Simulation summary

According to HSE06-D3//r2SCAN+rVV10, NH3 on the hydroxylated (-111) facet of monoclinic-phase ZrO2 bearing 4.5 bridging OH nm⁻² (0.75 intact molecules per nm²) (remark: not checked against measurements; a bond of the surface opens) has an adsorption energy (negative if bound) of -1.32 eV.

According to DFT (r2SCAN), the Σ13 (431)[-111] symmetric tilt grain boundary in diamond-cubic Ge (remark: from thin grains and few k-points, so it can be tenths of an eV off) has a highest occupied level relative to the bulk valence band maximum of -0.07 eV and a lowest unoccupied level with respect to the bulk conduction band bottom of 0.10 eV.

According to ωB97M-V/C-PCM//B3LYP-D4, the aqueous cleavage of the Si-O bond of Si(OSiH3)2(OH)-OSiH3 (a cluster model of SiO2) by water (helped by NH3) (3 further explicit waters, etchant at 1 mol/L, associative path) (remark: this method missed its lab check) has a relative Gibbs energy of the pre-reactive complex (25 °C, separated reactants as zero) of 21.8 kJ mol⁻¹, a Gibbs free energy of the first transition state (Si-O bond formation and H transfer) relative to the separated reactants at 25 °C of 62.6 kJ mol⁻¹, a ΔG of the adduct intermediate with respect to the separate reactants at 25 °C of 38.8 kJ mol⁻¹, a Gibbs free energy of TS2 (Si–O bond cleavage) relative to the separated reactants at 25 °C of 60.7 kJ mol⁻¹ and a ΔG_PC relative to isolated reactants (T = 25 °C) of 28.4 kJ mol⁻¹.

According to harmonic transition-state theory on rev-vdW-DF2, the reaction Ta((CH3)3CN)(N(CH3)2)(NH3)* → Ta((CH3)3CN)(N(CH3)2)* + NH3* on N-terminated ε-TaN(10-11) (remark: this method missed its lab check on barriers) has a log₁₀ of the forward rate constant k_f (s⁻¹) at 200 °C of 5.7, a log₁₀ of the forward rate constant k_f (s⁻¹) at 300 °C of 7.2, a log₁₀ of the forward rate constant k_f (s⁻¹) at 400 °C of 8.3 and a log10 of the reverse rate coefficient in s⁻¹ per surface site at 300 °C, for unit coverages of the reacting species of 2.9.

At the ωB97M-V//r2SCAN+rVV10 level, the ligand transfer F* + HCl → Cl* + HF, which hands Cl to a top Al atom (originally bonded to 3 O and 3 F) on fluorinated α-phase Al2O3(0001) with 15.3 F per square nanometre (1.37 nm^2 surface supercell) (remark: not checked against measurements) shows a ΔE_ads before reaction (negative if bound) of -0.14 eV, a net reaction energy including product desorption, relative to the separated reactants of 1.07 eV, a reaction energy from the separated reactants to the adsorbed products, before desorption of 0.94 eV and a desorption energy of the gaseous reaction product of 0.12 eV.

At the RPBE//r2SCAN+rVV10 level, the reaction Ga* + MoF6(g) → [1 Mo in Ga's place, with 3 F adsorbed]* + GaF3(g) at a top Ga atom (originally bonded to 3 O) on bare β-Ga2O3(010) (1.37 nm² cell) (remark: not checked against measurements; the surface is metastable, as it has a lower form) shows a calculated reaction energy of the conversion reaction of -3.38 eV.

At the PBE0-D3(BJ)//ωB97X-D3(BJ) level, the gas-phase dissociation MoH2F3 → MoH2F2 + F (remark: not checked against measurements; a ground state's spin is unsure) shows a D_0 of 4.28 eV.

At the PBEsol on HSE06 geometries level, Ni on Si's site in 4H-SiC (space group P63mc) (4H polytype, charge -2, spin 1, on the hexagonal site of Si, about C3v symmetry, nucleus: Si with 4 C at 1.81 to 1.91 Å, 3.05 Å from the atom with the most spin, mean of 3 alike) shows a site spin magnetisation (Voronoi-cell integration) of 0.010 electrons.

According to DFT (r2SCAN), an O vacancy holding one H in amorphous InGaZnO4 (cooled at 270 K/ps) (charge +1, with H bonded to Zn at 1.72 Å, In at 1.95 Å, and 2.62 Å from the nearest O) (remark: a learned potential made the glass; this method's wavenumbers just missed their lab check) has a wavenumber of the stiffest harmonic H mode of 1422 cm^-1 and a Bader atomic charge of H of -0.46 e.

According to rev-vdW-DF2, the reaction between adsorbed Rh(CH2CHCH2)3 and one hydrogen adatom giving surface-bound Rh(CH2CHCH2)2 and CH3CHCH2 on the Si-terminated (011) face of MnP-structured RhSi (axes chosen so that b < a < c) (remark: this method missed its lab check; the saddle is only one stage's, and another may be higher; the barrier may be too low, as DFT didn't follow the whole path; DFT didn't follow the whole path) has a barrier height from the separately adsorbed reactants of 0.98 eV.

At the RPBE on rescaled rev-vdW-DF2 geometries level, a single Si_Rh defect on a site 4.5 Å under the stepped (211) surface of Rh (remark: the same calculation in rev-vdW-DF2 missed its lab check on pure metals) shows a formation energy of substitutional Si on the Rh site (referenced to the elemental solids) of -1.13 eV.

At the ωB97M-V//ωB97X-D3(BJ) level, gaseous TaOI2 (name: diiodooxotantalum) (remark: not checked against measurements; spin-contaminated; probably a little low, as the bonds to iodine come out too short) shows a vertical first electron affinity of 2.00 eV.

At the r2SCAN ΔSCF on r2SCAN+rVV10 geometries level, a surface Ru atom (bonded to O and 9 Ru, and to B of the adsorbate; 1.1 Å below the adsorbate-free surface's top heavy atom) beside intact adsorbed BH3 on Ru(0001), with a quarter layer of O in hcp hollows (2×2) (coverage 0.99 per nm²) (remark: its lab check passed, but had no case like this; at best metastable, as a reacted form is lower) shows a BE(Ru 3d5/2) relative to the Fermi edge with single-line experimental calibration of 279.94 eV, a XPS chemical shift of Ru 3d5/2 from the substrate component of -0.05 eV, an initial-state contribution to the substrate-referenced ruthenium 3d5/2 binding-energy shift of -0.03 eV and a Ru 3d5/2 XPS shift due to final-state effects, measured from the substrate's own peak of -0.02 eV.

According to optB88-vdW//r2SCAN+rVV10, pentakis(dimethylamido)tantalum adsorbed on a full inhibitor layer of bis(dimethylamino)dimethylsilane (bound by SiMe2(NMe2)2 → SiC4H12N* + C2H6N*; 1.3 per nm²), less one molecule per cell, on pristine W(110) (simulation cell cross-section 1.48 nm²) (remark: not checked against measurements; its electronic state is in doubt) has a molecular E_ads, negative for exothermic adsorption of -1.34 eV.

According to harmonic transition-state theory on RPBE//rev-vdW-DF2, the reaction CHCCHCHC* → CCHCHC* + CH* on Ni(111) has a log₁₀ of the forward rate constant k_f (s⁻¹) at 200 °C of -0.8, a log₁₀ of the forward rate constant k_f (s⁻¹) at 300 °C of 1.6, a log₁₀ of the forward rate constant k_f (s⁻¹) at 400 °C of 3.3 and a log10 of the reverse rate coefficient in s⁻¹ per surface site at 300 °C, for unit coverages of the reacting species of 6.3.

At the RPBE on rescaled r2SCAN geometries level, a free-standing 0.99 nm diameter [111] nanowire of copper (space group Fm-3m, cubic) (periodic cell containing 42 atoms) (remark: not checked against measurements) shows an excess energy with respect to bulk at 0 K of 0.420 eV atom⁻¹ and an excess energy per unit nominal surface area at 0 K of 1.39 J/m^2.

At the r2SCAN+rVV10 level, wurtzite AlN with Zr on 6.25% of the cation sites and compensating vacancies on 2.08% of the cation sites ((0001) film at 0% biaxial strain, one quasi-random Al44Zr3N48 cell, single domain) (remark: this method missed its lab check) shows an effective piezoelectric coefficient d33,f of a clamped film along the film normal of 6.53 pm/V.

At the r2SCAN+rVV10 in VASP level, aniline adsorbed on amorphous SiO2 with 2.1 OSiMe3 and 2.1 OH per nm² (0.69 intact molecules per nm²) (remark: not checked against measurements; distant slab atoms move, so it may depend on the cell's size; one small patch, and a learned potential made the glass; the surface is metastable, as it has a lower form) shows an adsorption energy (negative if bound) of -0.84 eV.

According to r2SCAN+rVV10, vacancy-compensated antipolar Pbca-HfO2 (6.25 cation% Gd, 3.12 cation% Si, 1.56% of O sites vacant) (0 GPa, Hf29Gd2SiO63 quasirandom supercell, single configuration) has a mean q_B(Gd) of 2.21 e, a mean q_B(Hf) of 2.73 e, a mean q_B(Si) of 3.30 e and a mean q_B(O) of -1.38 e.

At the optB88-vdW//rev-vdW-DF2 level, AlCpCl adsorbed on Al-terminated Al3Ti(110) (remark: the same calculation in rev-vdW-DF2 missed its lab check) shows an energy of formation from Al(s), CH4(g), HCl(g) and H2(g) of 2.94 eV.

According to DFT (r2SCAN), F at the O position complexed with a H interstitial defect in hafnon (hafnium orthosilicate) (lowest-energy structure taken separately for each charge) (remark: the pair may not be bound; not checked against measurements) has a lowest principal elastic dipole moment at charge +2 and E_F = E_v (positive sign: defect expands the lattice) of 2.9 eV, an intermediate principal component of the defect elastic dipole in charge state +2, Fermi energy at the valence-band maximum, positive for a defect that expands the host of 5.1 eV and a largest eigenvalue of the defect force-dipole tensor at charge +2, with the Fermi level at the valence band edge (positive when the defect expands the lattice) of 7.5 eV.

At the ωB97M-V//ωB97X-D3(BJ) level, the gas-phase dissociation ZrCl3(acac)⁻ → ZrCl3⁻ + acac (acac: acetylacetonato) (remark: not checked against measurements; a ground state's spin is unsure) shows a ΔE of dissociation at 0 K of 5.41 eV.

According to harmonic transition-state theory on RPBE//rev-vdW-DF2, the surface reaction MoO(OH)Br2(ads) + H(ads) → MoOBr2(ads) + H2O(ads) on Mo(321) (remark: only an estimate, as no saddle converged; further bonds break past the saddle) has a log₁₀(k_1/s⁻¹), forward step, per site with θ = 1 for each adsorbed reactant, T = 200 °C of 1.4, a log₁₀(k_1/s⁻¹), forward step, per site with θ = 1 for each adsorbed reactant, T = 300 °C of 3.7 and a log₁₀(k_1/s⁻¹), forward step, per site with θ = 1 for each adsorbed reactant, T = 400 °C of 5.3.

At the B3LYP-D4/C-PCM with no outer waters level, aqueous [Ag(C6H4N3)(H2O)] (linear, singlet, ligand bound by 1 ring N; ligand, in any protonation state: benzotriazole) shows a highest harmonic frequency of 3812 cm^-1.